Calculated properties

At the r²SCAN+rVV10 level, hexanethiol adsorbed on bare W(110) (1.13 nm² cell) shows an adsorption energy for molecular (undissociated) adsorption, negative if favorable of -2.35 eV. According to HSE06-D3(BJ)//r²SCAN+rVV10, MoCl5 adsorbed on a full inhibitor layer of 1,3-dimethylimidazol-2-ylidene (bound by IMe + H* → C5H9N2*; 0.7 per nm²) on a-SiO2 (4.1 OH/nm²) (1.45 nm² supercell) (remark: not checked against measurements; includes a rearrangement of the surface; one patch of a glass that a learned potential made; the slab has a lower form) has an adsorption energy for molecular (undissociated) adsorption, negative if favorable of -2.28 eV. At the RPBE//r²SCAN+rVV10 level, (dimethylamino)trimethylsilane adsorbed on clean (0001) surface of ruthenium (1.01 nm² supercell) (remark: not checked against measurements) shows an adsorption energy for molecular (undissociated) adsorption, negative if favorable of 0.72 eV. At the optB88-vdW//r²SCAN+rVV10 level, (1,3-cyclohexadiene)(p-cymene)ruthenium adsorbed on a full inhibitor layer of acetic acid (bound by AcOH + NH2* → C2H3O2* + NH3; 4.3 per nm²), less one molecule per cell, on amorphous Si3N4 surface with 4.3 NH2 nm⁻² and 4.3 NH nm⁻² (1.16 nm² supercell) (remark: not checked against measurements; one patch of a glass that a learned potential made; the slab has a lower form) shows an adsorption energy for molecular (undissociated) adsorption, negative if favorable of -1.33 eV. According to RPBE//r²SCAN+rVV10, H2O adsorbed on a full inhibitor layer of pyridine (bound by pyridine → C5H4N* + ½ H2; 4.7 per nm²) on clean (111) surface of copper (1.48 nm² supercell) (remark: r2SCAN+rVV10 missed its lab check on layers' densities and losses) has an adsorption energy for molecular (undissociated) adsorption, negative if favorable of 0.12 eV. At the r²SCAN+rVV10 level, (ethylcyclopentadienyl)(pyrrolyl)ruthenium adsorbed on clean (110) surface of molybdenum (1.12 nm² supercell) (remark: the adsorbed molecule has a nearly broken bond) shows an adsorption energy for molecular (undissociated) adsorption, negative if favorable of -4.46 eV. According to optB88-vdW//r²SCAN+rVV10, bis(ethylcyclopentadienyl)ruthenium adsorbed on a full inhibitor layer of trimethoxy(propyl)silane (bound by Si(nPr)(OMe)3 → SiC5H13O2* + CH3O*; 1.7 per nm²), less one molecule per cell, on clean (100) surface of TiN (1.78 nm² supercell) (remark: not checked against measurements; its electronic state is in doubt) has an adsorption energy for molecular (undissociated) adsorption, negative if favorable of -1.17 eV. At the r²SCAN+rVV10 level, Mo(CO)6 adsorbed on a full inhibitor layer of iodoethane (bound by EtI + H* → C2H5* + HI; 4.5 per nm²), less one molecule per cell, on amorphous Al2O3 with 7.2 OH per nm² (1.11 nm² cell) (remark: not checked against measurements; one patch of a glass that a learned potential made; the slab has a lower form) shows an adsorption energy for molecular (undissociated) adsorption, negative if favorable of -0.59 eV.